Computed values

compound & symmetry & method & result \\
\hline
La$_{12}$SnGe$_4$S$_{28}$ & P1, triclinic & r²SCAN & C45 1.3 GPa; C46 0.0 GPa; C56 1.8 GPa \\
Sc2Zn15Ga2 & R-3m & r²SCAN & occupation n_4p per Ga atom 3.2; occupied Ga 4p band center relative to the Fermi level -4.03 eV \\